Q: What does BEEF-vdW on rescaled rev-vdW-DF2 geometries give for H in place of one Ni atom in the top plane of the ferromagnetic Ni(111) surface (H sits at the side of the vacancy, whose formation is included) (remark: the same calculation in rev-vdW-DF2 missed its lab check on pure metals; metastable, as the impurity lies lower away from the site)?
A: The H-for-Ni substitution energy vs. ½ H₂(g) and ferromagnetic bulk Ni is 0.76 eV and the segregation energy relative to the equivalent site 4.0 Å below the surface (negative if this site is favored) is -0.77 eV.

Q: What does r2SCAN ΔSCF on r2SCAN+rVV10 geometries give for a Cl atom (bonded to Ta, and to Ni of the surface; Cl-Ta 2.39 Å, Cl-surface Ni 2.26 Å) of intact adsorbed TaCl5 on pristine NiSi(010) in the Pnma setting with b as the smallest lattice parameter (at a coverage of 0.89/nm²) (remark: not checked against measurements; the thin slab distorts; the surface is metastable, as it has a lower form; at best metastable, as a reacted form is lower)?
A: The ΔEB(Cl 2p3/2) + Φ(adsorbate-free surface), relative to the average over 5 Cl bonded to Ta in gaseous TaCl₅ is -2.12 eV, the initial-state part of the Cl 2p3/2 shift (relative to Cl bonded to Ta in gaseous TaCl5, a mean over 5 such atoms, after adding the adsorbate-free surface's work function) is 0.16 eV and the final-state (screening) part of the Cl 2p3/2 shift (relative to Cl bonded to Ta in gaseous TaCl5, a mean over 5 such atoms, after adding the adsorbate-free surface's work function) is -2.28 eV.

Task: estimate the RPBE on rescaled r2SCAN geometries result for Cl trapped at a vacancy of N in HfN (hafnium(III) nitride) [Fm3̄m, No. 225] (Cl coordinated by 6 Hf and 12 N, vacancy formation energy included, Cl referenced to Cl₂ gas and removed N to elemental N) (remark: not checked against measurements).
Answer: heat of solution without zero-point correction 5.10 eV and heat of solution with the ZPE correction calculated in r2SCAN 5.14 eV

Task: estimate the r2SCAN-D4/SMD//B3LYP-D4 with no outer waters result for the aqueous conversion of [Co(C2H8N2)(OH)(H2O)3]²⁺ (octahedral, singlet, ligand bound by 2 amine N) to [Co(C2H8N2)(OH)(H2O)3]²⁺ (octahedral, quintet, ligand bound by 2 amine N) (ligand, in any protonation state: ethylenediamine) (remark: not checked against measurements).
Answer: standard Gibbs free energy change at 25 °C 56.3 kJ/mol

Q: What does HSE06 give for S incorporated on the O sublattice complexed with S incorporated on the O sublattice in m-hafnium(IV) oxide (charge +1, spin 1/2, on the O site with 3 Hf at a mean 2.08 Å and the O site with 3 Hf at a mean 2.08 Å, about C1 symmetry, nucleus: Hf with 6 O at 2.04 to 2.26 Å and 1 S at 2.60 Å, 2.6 Å from the atom with the most spin) (remark: this charge is never the stable one)?
A: The spin-up minus spin-down electron count in the atom's Voronoi cell is -0.001 electrons and the d-orbital spin population in the atom's PAW sphere is -0.001 electrons.

Task: estimate the LAK on r2SCAN geometries result for a Ga atom (bonded to 4 O; 3.61 Å from the defect) at an O vacancy (charge +2; the missing O was bonded to 2 Ga and 1 Zn; nearest metals Zn at 2.6 Å, Zn at 3.0 Å, Ga at 3.1 Å, Ga at 3.2 Å and Ga at 3.6 Å) in amorphous gallium-zinc oxide (2:1 Ga:Zn) (remark: such values missed their lab check; a learned potential made the glass; the sign means little, as η is near 1).
Answer: ⁷¹Ga quadrupolar coupling constant C_Q 9.0 MHz

Task: estimate the rev-vdW-DF2 result for Sc/Si-terminated ScSi(010) (axes c < a < b) with adsorbed cyclo[C(CH₃)CH(SiI₂)CHCHCH] (remark: some starts fell apart, so it may be short-lived).
Answer: minimum bond length from adsorbed-species carbon to surface scandium 2.46 Å, minimum bond length from adsorbed-species hydrogen to surface scandium 2.27 Å, minimum bond length from adsorbed-species iodine to surface scandium 2.97 Å, longest C-C bond length in the adsorbate 1.50 Å, C–H bond length in the adsorbate 1.17 Å and C–Si bond length in the adsorbate 1.98 Å

Task: estimate the r²SCAN result for interstitial Br in RhSi [Pnma] (Br takes a site of Si and pushes that atom out, under 1 bar of Br2, if no compound forms) (remark: not checked against measurements; the lowest interstitial has a host atom off its site, which may take a high barrier to reach; the small cell strains the interstitial, raising its energy).
Answer: common logarithm of the equilibrium Br-to-host atom ratio in solid solution at 100 °C -80.3, common logarithm of the equilibrium Br-to-host atom ratio in solid solution at 400 °C -46.5 and common logarithm of the equilibrium Br-to-host atom ratio in solid solution at 800 °C -30.8

Task: estimate the r²SCAN result for Si incorporated on the B sublattice complexed with C incorporated on the B sublattice in hexagonal boron nitride (at the measured lattice, charge 0, atom: C with 3 N at 1.33 to 1.40 Å, part of the defect).
Answer: ground-state Bader charge of C 1.62 e

Q: What does r2SCAN ΔSCF on r2SCAN+rVV10 geometries give for a Cl atom (bonded to Mo; Cl-Mo 2.25 Å; one of 2 alike) of intact adsorbed MoOCl4 on Si(100)-(2×1) with the dangling bond of every dimer atom saturated by one H (at a coverage of 0.85/nm²) (remark: its lab check passed, but had no case like this; partly dissociated, with a bond stretched by over 18%; at best metastable, as a reacted form is lower; a bond of the surface opens; less sure, as electrons probably drifted into a level that the hole pulls down)?
A: The Cl 2p3/2 BE (vs. E_vac of the adsorbate-free surface, one-point calibration to experiment) is 203.48 eV.

Q: What does rev-vdW-DF2 give for single-atom Ag on H-saturated diamond(111) (one H per top-layer C) (remark: the same calculation in r2SCAN+rVV10 missed its lab check on barriers; a barrier under about 0.01 eV isn't resolved)?
A: The lowest hopping diffusion barrier is 0.003 eV.

Q: What does r2SCAN-D4/SMD//B3LYP-D4 give for the aqueous cleavage of the Ge-H bond of GeH3-H by F⁻ with NH4⁺ (3 additional explicit water molecules, 1 M preassociated etchant, direct pathway without adduct formation) (remark: this method missed its lab check)?
A: The ΔGRC relative to isolated reactants (T = 25 °C) is 29.2 kJ/mol, the Gibbs free energy of activation for Ge–F bond formation, Ge–H bond cleavage and H transfer at 25 °C relative to the separated reactants is 134.6 kJ/mol and the ΔG(separated reactants → product complex) at 25 °C is 41.1 kJ/mol.

Task: estimate the rev-vdW-DF2 result for the band of the antisymmetric Si-F stretch of F bonded to Si (the higher in wavenumber of 2 such; one mode per cell) at the reacting site before the step F* + SiF3* → SiF4 (earlier: SiF4 dissociates at its bond to F) on bare Ir(111) (1.0 nm² cell) (remark: not checked against measurements).
Answer: out-of-plane IR intensity per cell 0.0 km/mol

Q: What does PBEsol ΔSCF on HSE06 geometries give for a Ga atom (bonded to 3 N at 1.90 to 1.94 Å and 1 S at 2.25 Å; bonded to the added S; 1.6 Å into the GaN from the interface at the N face (000-1) of GaN) at an N dangling bond (backed by three Ga) with S in place of the N (charge 0; 0.6 Å into the GaN from the interface at the N face (000-1) of GaN) in a stack of GaN(0001)–Al₂SiO₅ interface structure (remark: atoms' shifts narrowly missed their lab check; one small model of the interface)?
A: The Ga 2p chemical shift relative to the same atom in the absence of the defect is 0.01 eV, the initial-state contribution to the Ga 2p core-level shift relative to the same atom without the defect is 0.19 eV and the final-state (screening) contribution to the Ga 2p binding energy shift relative to the same atom in the defect-free structure is -0.18 eV.

Task: estimate the r²SCAN result for Se incorporated on the O sublattice in cubic diindium trioxide (net spin moment: 1 μB for charge +3, 0 μB for charge +2, metastable defect configuration for charge +3) (remark: it has rearranged away from the named sites; one charge is never the lowest (negative U); one charge would lose its carrier to a band; the host itself traps this carrier about as well; this method missed its lab check).
Answer: (3+/2+) CTL above the VBM -0.50 eV and (3+/2+) CTL below the CBM 2.17 eV

Task: estimate the r2SCAN+rVV10 result for a freestanding (201)-oriented antipolar Pbca Hf₀.₅Zr₀.₅O₂ thin film with a thickness of 8 cation layers (indexed using lattice parameters 10.0, 5.2 and 5.1 Å, alternating planes of hafnium and zirconium, uptake of 3 H₂O per 75 Å² cell on each face) (remark: not checked against measurements; sensitive to the arrangement of H).
Answer: vertical distance from cation layer 1 to cation layer 2, counted from the face where the vacuum level is higher 1.678 Å, vertical distance from cation layer 2 to cation layer 3, counted from the face where the vacuum level is higher 1.835 Å, vertical distance from cation layer 3 to cation layer 4, counted from the face where the vacuum level is higher 1.768 Å, vertical distance from cation layer 4 to cation layer 5, counted from the face where the vacuum level is higher 1.789 Å, vertical distance from cation layer 5 to cation layer 6, counted from the face where the vacuum level is higher 1.769 Å and vertical distance from cation layer 6 to cation layer 7, counted from the face where the vacuum level is higher 1.832 Å

Task: estimate the ωB97M-V//ωB97X-D3(BJ) result for the reactant complex of the gas-phase ligand exchange Ni(CH2CHCH2)Cp + Al(C2H5)3 → Ni(C2H5)Cp + Al(CH2CHCH2)(C2H5)2 (singlet) (remark: not checked against measurements).
Answer: H − H(separated reactants) at 298 K -39.3 kJ/mol

Q: What does rev-vdW-DF2 give for one adsorbed Si atom on the bare (100) surface of TaC (remark: the same calculation in r2SCAN+rVV10 missed its lab check on barriers)?
A: The lowest hopping diffusion barrier is 0.616 eV.

Task: estimate the PBEsol (partly with r2SCAN force constants) + T-matrix and Boltzmann transport result for As incorporated on the N sublattice in beta-trisilicon tetranitride (6h site of nitrogen, -2 charge state, off-site relaxed As, no scattering by free carriers, 1·10²⁰ defects per cm³) (remark: the same calculation in r2SCAN missed its lab check on dopants that give free carriers; the defect's scattering is probably a little low; this method makes the pure crystal's conductivity far too high).
Answer: avg. phonon-defect relaxation rate 1/τ_def (f = 2 THz) 3.3 ns⁻¹, avg. phonon-defect relaxation rate 1/τ_def (f = 3 THz) 140 ns⁻¹, avg. phonon-defect relaxation rate 1/τ_def (f = 4 THz) 120 ns⁻¹, avg. phonon-defect relaxation rate 1/τ_def (f = 6 THz) 200 ns⁻¹, avg. phonon-defect relaxation rate 1/τ_def (f = 8 THz) 230 ns⁻¹ and avg. phonon-defect relaxation rate 1/τ_def (f = 12 THz) 220 ns⁻¹

Q: What does ωB97M-V/SMD//B3LYP-D4 give for aqueous-phase scission of the tin–oxygen bond in Sn(OH)F₂-OSn(OH)₃ (a molecular model for SnO₂) by H₂O₂ (whose oxygen–oxygen bond stays intact) (explicit solvation by 3 further H2O, 1 mol dm⁻³ etchant, mechanism in which the metal first coordinates the new ligand) (remark: this method missed its lab check; the change with temperature is unreliable; rough, as its top isn't a saddle; the metal has fewer neighbors than in many solids, so may react far more easily than its film; the metal may hold too few waters; ωB97M-V's barriers on metals are below measured ones; forms with a further bridge, which can be much lower, were left out)?
A: The ΔG‡(80 °C, largest rise from reactants or any earlier minimum, incl. off-path) is 59.1 kJ/mol and the log10 of the Eyring rate constant per bond (s⁻¹) at 80 °C and 1 M etchant is 4.1.

Q: What does RPBE//rev-vdW-DF2 give for Ta(CH₃)₃(NH)Cl₂/ε-TaN(101̄1) (N-terminated surface) (remark: the same calculation in rev-vdW-DF2 missed its lab check; some starts fell apart, so it may be short-lived)?
A: The ΔEf (vs. Ta(s), CH₄(g), HCl(g), NH₃(g), H₂(g)) is -0.39 eV.

Q: What does HSE06 give for Si incorporated on the Zr sublattice complexed with Al incorporated on the Zr sublattice in monoclinic zirconium(IV) oxide [P2₁/c, No. 14] (charge 0, spin 1/2, about C1 symmetry, nucleus: O with 1 Si at 1.64 Å, 1 Al at 2.00 Å and 1 Zr at 2.23 Å, 4.25 Å from the atom with the most spin) (remark: a lower, rearranged state exists)?
A: The ¹⁷O Fermi contact term is -3.29 MHz, the ¹⁷O dipolar hyperfine coupling T (A∥ = a_iso + 2T) is -3.93 MHz, the oxygen-17 quadrupole coupling constant (QCC) is 2.94 MHz, the ηQ is 0.56, the spin-up minus spin-down electron count in the atom's Voronoi cell is 0.021 electrons and the s-orbital spin population in the atom's PAW sphere is 0.001 electrons.

Q: What does r2SCAN+rVV10 give for a gain peak (mostly the O-H stretch of hydrogen-bonded OH bonded to Si; the lower in wavenumber of 2 such) in the infrared difference spectrum (after less before, reacting groups only, field normal to the surface, 20 cm-1 line width) of the step O-H* + O-Hf(OH)3* → (O)2Hf(OH)2* + H2O (earlier: HfCl4 binds at O-H and loses Cl as HCl, then H2O replaces the grafted group's Cl with OH, releasing HCl (three times)) on amorphous SiO₂ slab bearing 4.1 OH per square nanometer of surface (supercell cross-section 1.5 nm²) (remark: such values missed their lab check in r2SCAN+rVV10; one small patch, and a learned potential made the glass; the product may have lower forms)?
A: The band position (harmonic approximation) is 3245 cm-1.

Q: What does r2SCAN+rVV10 give for HfCp(NMe2)3 adsorbed on bare Cu(100) (coverage 0.99 per nm², intact)?
A: The min. d(N–Cu), adsorbate N to surface Cu is 2.13 Å, the largest Δd(Hf-N) on adsorption is 0.125 Å, the largest Δd(Hf-C) on adsorption is 0.071 Å and the largest Δd(C-N) on adsorption is 0.019 Å.

Q: What does LAK on r2SCAN geometries give for the P6₃mc phase of ZnO with 1.39% of its zinc atoms replaced by arsenic (5.9×10²⁰ cm⁻³) (neutral-dopant supercell, cell held at the pristine r2SCAN lattice, mirror-only site symmetry, spin-orbit coupling omitted) (remark: not checked against measurements; another form is close in energy, and other methods may prefer it)?
A: The VBM shift upon doping, with host-core alignment is 0.006 eV, the spectral weight retained by the valence band edge is 90 %, the proportion of the VBM wavefunction residing on As is 0.1 %, the dopant-induced CB edge shift (host-core reference) is 0.144 eV, the fraction of spectral weight preserved at the conduction band edge is 86 % and the As-projected weight of the conduction-band edge is 3.7 %.

Q: What does r2SCAN on r2SCAN+rVV10 geometries give for an N atom (in a molecule with no bond to the surface; bonded to 2 C and Si; accepting an H bond from O) of intact adsorbed SiMe3(NEt2) on amorphous Al₂O₃ bearing 7.2 OH groups per square nanometer (at a coverage of 0.90/nm²) (remark: one small patch, and a learned potential made the glass; the surface is metastable, as it has a lower form)?
A: The Bader charge on N in the ground state is -1.50 e, the net Bader charge of the core-ionized nitrogen atom, core-hole charge included is -1.32 e and the adsorbate Bader electron gain in the core-hole state (overstates charge transfer) is 0.11.

Q: What does PBE0-D3(BJ)/SMD//B3LYP-D4 with no outer waters give for the aqueous conversion of [Hf(C9H6NO)(OH)(H2O)5]²⁺ (dodecahedral, singlet, ligand bound by 1 phenolic O and 1 ring N) to [Hf(C9H7NO)(OH)2(H2O)4]²⁺ (capped trigonal prismatic, singlet, ligand bound by 1 phenolic O, protonated at ring N) (balanced by liquid water; ligand, in any protonation state: 8-hydroxyquinolinate) (remark: not checked against measurements)?
A: The standard Gibbs free energy change at 25 °C is -5.4 kJ/mol.

Q: What does LAK on r2SCAN geometries give for an O atom (bonded to 2 In and 1 Ga; to 2 In and 2 Ga without the defect; 3.25 Å from the defect) at interstitial H (charge +1; as a hydroxyl; nearest metals In at 2.6 Å, Ga at 2.6 Å, In at 2.7 Å, In at 2.8 Å and In at 3.5 Å) in amorphous In-Ga oxide (In:Ga = 2:1) (remark: such values missed their lab check; a learned potential made the glass)?
A: The ¹⁷O quadrupole coupling C_Q (eQV_zz/h) is 3.12 MHz.

Q: What does rev-vdW-DF2 with spin-orbit coupling give for AbBcA BaCcB-stacked bilayer In₂S₃ (α-In₂Se₃ structure) with the tetrahedral sides facing outward (under 4 GPa of vertical compressive stress, atomic planes lettered upward, capitals mark anions) (remark: not checked against measurements; a layer's own planes slip at some shifts, so it may keep its form only by symmetry)?
A: The computed VBM–CBM gap is 0.6 eV.

Q: What does RPBE ΔSCF on r2SCAN+rVV10 geometries give for an F atom (bonded to Al and Ru of the surface; one of 3 alike) of reacted hexafluorobutadiene (split into 3 × F (on Al and Ru) and C4F3 (on Al and Ru)) on bare RuAl(110) (coverage 1.00 per nm²) (remark: not checked against measurements; other products may be lower)?
A: The ΔEB(F 1s) + Φ(adsorbate-free surface), relative to the average over 6 F bonded to C in gaseous C₄F₆ is -5.49 eV.

Task: estimate the r2SCAN+rVV10 result for a C atom (bonded to H, 2 C and Ru; C-C 1.42 to 1.43 Å, C-Ru 2.13 Å; one of 7 alike) of intact adsorbed RuCp2 on clean (101̄0)-oriented GaN surface (at a coverage of 1.01/nm²) (remark: partly dissociated, with a bond stretched by over 18%).
Answer: d_C-H 1.08 Å and perpendicular height above the outermost heavy atom of the adsorbate-free substrate 3.6 Å

Task: estimate the BEEF-vdW on rev-vdW-DF2 geometries result for an ordered monolayer of the carboxylic acid C11H5F17O2 (R-COOH → RCOO* + ½ H2, R = 1H,1H,2H,2H-perfluorodecyl) on pristine W(110) (2.36 × 10¹⁴ molecules/cm², 1 per cell) (remark: not checked against measurements; a carboxylate has bent over, and binds through its carbon too).
Answer: monolayer formation energy per molecule from the uncoated substrate and the vapor (negative values favorable) -2.45 eV